crystal  symmetry  case  functional  remark  result
TiNb2C  P63/mmc  (10-10) surface, 8.0 Å film  DFT-PBEsol  -  density of electronic states g(E) within roughly 0.2 eV on either side of the Fermi level 1.262 states/eV per atom
rhombohedral Sc4Pt3Ga  #166  (11-20) slab, 4.6 Å film  DFT-r2SCAN  -  density of electronic states g(E) within roughly 0.2 eV on either side of the Fermi level 0.734 states/eV per atom
MgAg2Cu  Fm-3m  -  DFT-PBEsol  -  density of electronic states g(E) within roughly 0.2 eV on either side of the Fermi level 0.296 states/eV per atom; average Fermi velocity 12.22 10⁵ m/s; VRH shear modulus G 21.50 GPa; Hill-averaged Young's modulus 60.20 GPa; single-crystal elastic constant C11 102.8 GPa; single-crystal elastic constant C12 99.54 GPa
hexagonal LaAuSi  #187  -  rMGGAC  -  density of electronic states g(E) within roughly 0.2 eV on either side of the Fermi level 0.595 states/eV per atom; average Fermi velocity 3.017 10⁵ m/s
tetragonal Zr2VMnGe2  #115  (001) slab, 21.2 Å film  DFT-r2SCAN  doubtful  density of electronic states g(E) within roughly 0.2 eV on either side of the Fermi level 0.547 states/eV per atom; DOS spin polarization near E_F 17.80 %; largest local magnetic moment (spin contribution) 2.986 μ_B
Ca3PdAl3Ge2  P-62m  (10-10) surface, 12.0 Å film  WC  -  density of electronic states g(E) within roughly 0.2 eV on either side of the Fermi level 0.543 states/eV per atom
hexagonal Zr3Ir2PdAl3  #189  -  BEEF-vdW  -  density of electronic states g(E) within roughly 0.2 eV on either side of the Fermi level 0.427 states/eV per atom
Ti2NbCN2  I4/mmm  (001) surface, 12.8 Å film  r²SCAN-L  -  density of electronic states g(E) within roughly 0.2 eV on either side of the Fermi level 0.350 states/eV per atom
orthorhombic CaY2Au2CuIn3  #38  (110) slab, 7.1 Å film  r²SCAN+SOC  doubtful  density of electronic states g(E) within roughly 0.2 eV on either side of the Fermi level 0.489 states/eV per atom
monoclinic Ta9Nb2  #12  (001) slab, 10.9 Å film  DFT-PBEsol  -  density of electronic states g(E) within roughly 0.2 eV on either side of the Fermi level 1.312 states/eV per atom
MnPt2Ni9  P-3m1  (0001) surface, 12.4 Å film  DFT-PBEsol  -  density of electronic states g(E) within roughly 0.2 eV on either side of the Fermi level 1.388 states/eV per atom; DOS spin polarization near E_F -56.62 %; largest local magnetic moment (spin contribution) 3.391 μ_B
cubic Rh2CuAl  #225  -  WC  -  density of electronic states g(E) within roughly 0.2 eV on either side of the Fermi level 1.003 states/eV per atom; average Fermi velocity 3.416 10⁵ m/s
rhombohedral Cu2Ni3Ge2  #166  (10-11) slab, 10.1 Å film  DFT (LDA)  -  density of electronic states g(E) within roughly 0.2 eV on either side of the Fermi level 0.605 states/eV per atom
tetragonal Hf4VN4  #87  -  TM  -  density of electronic states g(E) within roughly 0.2 eV on either side of the Fermi level 0.383 states/eV per atom
orthorhombic Y2PdGe  #38  (110) slab, 11.5 Å film  DFT-HSE06  -  density of electronic states g(E) within roughly 0.2 eV on either side of the Fermi level 0.389 states/eV per atom
monoclinic Sc3Sb2Te  #12  (100) slab, 14.5 Å film  DFT-r2SCAN  -  density of electronic states g(E) within roughly 0.2 eV on either side of the Fermi level 0.431 states/eV per atom
orthorhombic SrIrIn2Ga2  #51  (001) slab, 14.5 Å film  DFT-HSE06  -  density of electronic states g(E) within roughly 0.2 eV on either side of the Fermi level 0.404 states/eV per atom
rhombohedral Hf2WTiC4  #160  (11-20) slab, 4.7 Å film  DFT-HSE06  -  density of electronic states g(E) within roughly 0.2 eV on either side of the Fermi level 0.290 states/eV per atom
orthorhombic ordered CoNiGe0.5Si1.5  #42  (110) slab, 11.0 Å film  BEEF-vdW  -  density of electronic states g(E) within roughly 0.2 eV on either side of the Fermi level 0.544 states/eV per atom; largest local magnetic moment (spin contribution) 0.298 μ_B
Ti3CN2  Cmcm  (010) surface, 12.7 Å film  HISS  -  density of electronic states g(E) within roughly 0.2 eV on either side of the Fermi level 0.271 states/eV per atom
orthorhombic NpPt  #63  (010) slab, 5.1 Å film  PBEsol+SOC  doubtful: differences from other cells or methods may come from unequal k-meshes, smearings or other settings  density of electronic states g(E) within roughly 0.2 eV on either side of the Fermi level 3.033 states/eV per atom; largest local magnetic moment (spin contribution) 3.479 μ_B; maximum absolute site-resolved orbital moment m_orb 3.583 μ_B
BaMg2Au  -  (001) slab, about 13 Å thick (on the ordered crystal's own axes), with Li for the outermost Mg  HSEsol  -  density of electronic states g(E) within roughly 0.2 eV on either side of the Fermi level 0.552 states/eV per atom
orthorhombic SrZn2Al5  #71  (010) slab, 11.0 Å film  DFT-PBEsol  doubtful  density of electronic states g(E) within roughly 0.2 eV on either side of the Fermi level 0.311 states/eV per atom
IrRhAl4  -  (010) film, about 7 Å thick (on the ordered crystal's own axes), with Co for the outermost Al  DFT-r2SCAN  -  density of electronic states g(E) within roughly 0.2 eV on either side of the Fermi level 0.542 states/eV per atom; largest local magnetic moment (spin contribution) 2.013 μ_B